Simulation summary

Q: What does optB88-vdW give for substitutional ruthenium on the cadmium site (Ru_Cd) in B1 CdS (1 of 27 replaced) (remark: doubtful: the moment doesn't fit the electron count, so bands are partly filled on this k-mesh)?
A: The calculated electronic gap between occupied and empty levels is 0.000 eV.

Task: estimate the HSE06 result for a neutral vacant oxygen site (Va_O) (3-fold site) in monoclinic ZrVO4 [P2/c, No. 13] (24-site supercell).
Answer: calculated electronic gap between occupied and empty levels 2.110 eV, total spin moment per cell 6 Bohr magnetons and largest local spin magnetic moment μ_spin 1.857 Bohr magnetons

Q: What does r2SCAN+SOC give for substitutional antimony on the bismuth site (Sb_Bi) in cubic Ga4As3Bi [P-43m, No. 215] (1 of 4 replaced)?
A: The calculated electronic gap between occupied and empty levels is 0.000 eV.

Task: estimate the EV93 result for Ti substituting for Zn in ZnTe [P6422] (1 in 12).
Answer: calculated electronic gap between occupied and empty levels 0.208 eV

Task: estimate the AM05 result for substitutional tellurium on the selenium site (Te_Se) (next to 1 Se) in monoclinic LaSe2 [P2_1/c, No. 14] (1 of 16 replaced).
Answer: calculated electronic gap between occupied and empty levels 0.024 eV

Q: What does vdW-DF3-opt1 give for neutral silver on the calcium site (Ag_Ca) in cubic SrCaAgBi [F-43m, No. 216] (32-site supercell)?
A: The calculated electronic gap between occupied and empty levels is 0.000 eV.

Task: estimate the HSE06 result for substitutional bismuth on the tellurium site (Bi_Te) (site 2 of 3) in trigonal Zn4STe3 [P3m1, No. 156] (1 of 12 replaced).
Answer: calculated electronic gap between occupied and empty levels 0.000 eV

Task: estimate the AM05 result for substitutional lead on the aluminum site (Pb_Al) (site 1 of 5) in rhombohedral Al5PSb4 [R3m, No. 160] (1 of 20 replaced) (remark: doubtful: the moment doesn't fit the electron count, so bands are partly filled on this k-mesh).
Answer: calculated electronic gap between occupied and empty levels 0.000 eV

Q: What does LDA give for substitutional magnesium on the tin site (Mg_Sn) in stannite-type Cu2ZnSnSe4 (1 of 5 replaced)?
A: The calculated electronic gap between occupied and empty levels is 0.000 eV.

Q: What does HSE06+D3(BJ) give for substitutional arsenic on the selenium site (As_Se) (site 3 of 8) in trigonal Hf2ZrSnSe8 [P3m1, No. 156] (1 of 24 replaced)?
A: The calculated electronic gap between occupied and empty levels is 0.000 eV.

Task: estimate the r2SCAN+rVV10 result for substitutional hafnium on the tantalum site (Hf_Ta) in cubic Ta3Al2C [P4_132, No. 213] (1 of 12 replaced).
Answer: calculated electronic gap between occupied and empty levels 0.000 eV

Q: What does PBEsol give for substitutional nickel on the copper site (Ni_Cu) in orthorhombic Sc3Cu [Pnma, No. 62] (1 of 8 replaced)?
A: The calculated electronic gap between occupied and empty levels is 0.000 eV.

Q: What does r2SCAN+rVV10 give for substitutional nickel on the aluminum site (Ni_Al) in tetragonal RuAl2 [I4/mmm, No. 139] (1 of 18 replaced)?
A: The calculated electronic gap between occupied and empty levels is 0.000 eV.

Q: What does HSE06 give for substitutional phosphorus on the sulfur site (P_S) in rhombohedral YAgSSe [R-3m, No. 166] (1 of 8 replaced)?
A: The calculated electronic gap between occupied and empty levels is 0.791 eV, the total spin moment per cell is 0.999 Bohr magnetons and the largest local spin magnetic moment μ_spin is 0.257 Bohr magnetons.

Task: estimate the BEEF-vdW result for N substituting for Se in ScAsSe [Pnma] (1 in 8).
Answer: calculated electronic gap between occupied and empty levels 0.000 eV

Q: What does HISS give for monoclinic CuSO3 [C2/m, No. 12]?
A: The calculated electronic gap between occupied and empty levels is 3.656 eV and the largest local spin magnetic moment μ_spin is 0.768 Bohr magnetons.

Task: estimate the CAM-B3LYP result for substitutional yttrium on the magnesium site (Y_Mg) in hexagonal MgMoN2 [P6_3/mmc, No. 194] (1 of 8 replaced).
Answer: calculated electronic gap between occupied and empty levels 0.000 eV

Task: estimate the DD-r2SCANH result for substitutional phosphorus on the oxygen site (P_O) in rhombohedral Rb2CdSe2O6 [R-3m, No. 166] (1 of 24 replaced).
Answer: calculated electronic gap between occupied and empty levels 3.513 eV, total spin moment per cell 1 Bohr magnetons and largest local spin magnetic moment μ_spin 0.454 Bohr magnetons

Q: What does HSE06 give for neutral indium on the antimony site (In_Sb) (site 1 of 2) in monoclinic In5As2Sb3 [Cm, No. 8] (30-site supercell)?
A: The calculated electronic gap between occupied and empty levels is 0.000 eV.

Q: What does HSE06 give for substitutional platinum on the bismuth site (Pt_Bi) (next to 3 S) in sulphotsumoite (Bi3Te2S) (1 of 18 replaced)?
A: The calculated electronic gap between occupied and empty levels is 0.000 eV.

Task: estimate the HSE06 result for substitutional arsenic on the tellurium site (As_Te) (site 1 of 4) in monoclinic AgInGa4Te8 [C2, No. 5] (with 6.25% arsenic).
Answer: calculated electronic gap between occupied and empty levels 0.000 eV

Task: estimate the HSE06 result for substitutional iridium on the silicon site (Ir_Si) (site 5 of 5) in trigonal SiC [P3m1, No. 156] (1 of 20 replaced).
Answer: calculated electronic gap between occupied and empty levels 0.115 eV

Task: estimate the PBEsol result for substitutional iron on the silicon site (Fe_Si) in orthorhombic ZnSiN2 [Pna2_1, No. 33] (1 of 8 replaced).
Answer: calculated electronic gap between occupied and empty levels 0.049 eV

Task: estimate the HSE06 result for neutral phosphorus on the indium site (P_In) in orthorhombic InAl3PAs3 [Pmm2, No. 25] (32-site supercell) (remark: doubtful: the k-points may have missed a band edge, or a crossing of bands).
Answer: calculated electronic gap between occupied and empty levels 0.508 eV

Q: What does LDA give for Zn substituting for Ga (site 5 of 6) in Ga6NP3As2 [Pm] (1 in 12)?
A: The calculated electronic gap between occupied and empty levels is 0.000 eV.

Q: What does LAK give for substitutional tin on the indium site (Sn_In) in cubic Ag4InBi [F-43m, No. 216] (1 of 4 replaced)?
A: The calculated electronic gap between occupied and empty levels is 0.000 eV.

Task: estimate the r²SCAN result for Zr substituting for Hf (14-fold site) in Hf2Pt [Fd-3m] (1 in 16).
Answer: calculated electronic gap between occupied and empty levels 0.038 eV

Task: estimate the SOGGA result for substitutional niobium on the zinc site (Nb_Zn) in stannite Cu2ZnGeTe4 (1 of 5 replaced).
Answer: calculated electronic gap between occupied and empty levels 0.000 eV

Task: estimate the HISS result for a neutral vacant selenium site (Va_Se) (site 2 of 2) in trigonal Mo4SSe2Te5 [P3m1, No. 156] (36-site supercell).
Answer: calculated electronic gap between occupied and empty levels 0.000 eV

Task: estimate the ωB97X result for K on the Ti site in anatase titanium dioxide [I41/amd] (1 of 10 replaced).
Answer: calculated electronic gap between occupied and empty levels 0.000 eV

Q: What does PBEsol give for neutral boron on the gallium site (B_Ga) (site 1 of 2) in trigonal GaBP2 [P3m1, No. 156] (32-site supercell)?
A: The calculated electronic gap between occupied and empty levels is 0.186 eV.

Q: What does PBEsol give for substitutional calcium on the gadolinium site (Ca_Gd) in orthorhombic Gd2SnS5 [Pbam, No. 55] (1 of 8 replaced)?
A: The calculated electronic gap between occupied and empty levels is 0.000 eV.